First-principles data

At the optB86b-vdW level, a bilayer of BiTeCl (Cl-Bi-Te from the bottom) on BiTeCl (Te-Bi-Cl from the bottom) in AbC CaB stacking (sites labeled bottom to top, uppercase for anions and lowercase for cations) (remark: not checked against measurements; sensitive to the choice of valence shells) shows an energy relative to AbC AbC stacking of 94.24 meV per unit cell and an interlayer spacing between the facing atomic planes of 3.554 Å.
According to r²SCAN+rVV10, a parallel bilayer of MgBr2 on ZrSe2 with its upper layer shifted 5/12 of the cell's long diagonal from AbC CaB stacking (site labels read bottom to top with capitals for anions, layers strained to one common lattice, AbC AbC stacking at 1/3) (remark: not checked against measurements) has an energy relative to AbC AbC stacking of 8.51 meV per unit cell, an interlayer spacing between the facing atomic planes of 3.291 Å and an electrostatic potential step (vacuum above minus below) of 114.6 mV.
According to r²SCAN+rVV10, a bilayer of SnSSe (S-Sn-Se from the bottom) on SnS2 in AbC CaB stacking (sites lettered from the bottom, anions in capitals, strained to a common lattice) (remark: not checked against measurements) has an energy relative to AbC AbC stacking of 78.04 meV per unit cell, an interlayer spacing between the facing atomic planes of 3.766 Å and an electrostatic potential step (vacuum above minus below) of 299.6 mV.
At the HSE06-D3(BJ) on r²SCAN+rVV10 geometries level, a bilayer of SnSSe (Se-Sn-S from the bottom) on SnSe2 in AbC BcA stacking (sites lettered from the bottom, anions in capitals, strained to a common lattice) (remark: not checked against measurements; sensitive to the layer spacing, which this method didn't relax) shows an energy relative to AbC AbC stacking of 24.37 meV per unit cell.
At the optB86b-vdW level, a HfS2-supported PtSSe layer (S-Pt-Se bottom to top) in AbC BcA registry (stacking listed bottom to top, anions in uppercase, layers strained to a common in-plane lattice constant) (remark: not checked against measurements; sensitive to the choice of valence shells) shows an energy relative to AbC AbC stacking of 27.79 meV per unit cell and an interlayer spacing between the facing atomic planes of 3.011 Å.
According to HSE06-D3(BJ) on r²SCAN+rVV10 geometries, a parallel bilayer of CdI2-type ZnBr2 on SnSe2 in AbC CaB stacking (stacking listed bottom to top, anions in uppercase, layers strained to a common in-plane lattice constant) (remark: not checked against measurements; sensitive to the layer spacing, which this method didn't relax) has an energy relative to AbC AbC stacking of 90.10 meV per unit cell.
According to r²SCAN+rVV10, PtSSe (Se-Pt-S from the bottom) on PtSe2 at an upper-layer sliding of 1/6 of the long cell diagonal from AbC CaB stacking (site labels read bottom to top with capitals for anions, layers strained to one common lattice, AbC AbC stacking at 1/3) (remark: not checked against measurements) has an energy relative to AbC AbC stacking of 59.46 meV per unit cell, an interlayer spacing between the facing atomic planes of 3.527 Å and an electrostatic potential step (vacuum above minus below) of -715.4 mV.
At the rev-vdW-DF2 level, a parallel heterobilayer of MgBr2 on SnSe2 with AbC BcA stacking (stacking listed bottom to top, anions in uppercase, layers strained to a common in-plane lattice constant) (remark: not checked against measurements; sensitive to the choice of valence shells) shows an energy relative to AbC AbC stacking of 5.36 meV per unit cell and an interlayer spacing between the facing atomic planes of 3.246 Å.
According to HSE06-D3(BJ) on r²SCAN+rVV10 geometries, a bilayer of BiTeBr (Br-Bi-Te from the bottom) on BiTeBr (Te-Bi-Br from the bottom) in AbC BcA stacking (sites labeled bottom to top, uppercase for anions and lowercase for cations) (remark: not checked against measurements; sensitive to the layer spacing, which this method didn't relax) has an energy relative to AbC AbC stacking of 3.47 meV per unit cell.
At the r²SCAN+rVV10 level, a parallel bilayer of CdI2-type ZnBr2 on PtSe2 with its upper layer shifted 7/12 of the cell's long diagonal from AbC CaB stacking (site labels read bottom to top with capitals for anions, layers strained to one common lattice, AbC AbC stacking at 1/3) (remark: not checked against measurements) shows an energy relative to AbC AbC stacking of 3.83 meV per unit cell, an interlayer spacing between the facing atomic planes of 3.297 Å and an electrostatic potential step (vacuum above minus below) of 152.5 mV.
At the DFT-LDA level, monolayer PtSSe on monolayer SnS2, Se-Pt-S from the bottom, in the stacking halfway between AbC AbC and AbC BcA (stacking listed bottom to top, anions in uppercase, layers strained to a common in-plane lattice constant) (remark: not checked against measurements) shows an energy relative to AbC AbC stacking of 22.92 meV per unit cell, an interlayer spacing between the facing atomic planes of 2.933 Å and an electrostatic potential step (vacuum above minus below) of -684.6 mV.
According to r²SCAN+rVV10, a parallel bilayer of MgCl2 on HfS2 with its upper layer shifted 5/12 of the cell's long diagonal from AbC CaB stacking (site labels read bottom to top with capitals for anions, layers strained to one common lattice, AbC AbC stacking at 1/3) (remark: not checked against measurements) has an energy relative to AbC AbC stacking of 7.29 meV per unit cell, an interlayer spacing between the facing atomic planes of 3.162 Å and an electrostatic potential step (vacuum above minus below) of 86.8 mV.
At the rev-vdW-DF2 level, monolayer ZrSSe on monolayer PtSe2, Se-Zr-S from the bottom, in the stacking halfway between AbC AbC and AbC BcA (stacking listed bottom to top, anions in uppercase, layers strained to a common in-plane lattice constant) (remark: not checked against measurements; sensitive to the choice of valence shells) shows an energy relative to AbC AbC stacking of 38.68 meV per unit cell and an interlayer spacing between the facing atomic planes of 3.103 Å.
At the optB86b-vdW level, a parallel bilayer of CdI2-type ZnCl2 in AbC CaB stacking (sites labeled bottom to top, uppercase for anions and lowercase for cations) (remark: not checked against measurements) shows an energy relative to AbC AbC stacking of 50.19 meV per unit cell and an interlayer spacing between the facing atomic planes of 3.579 Å.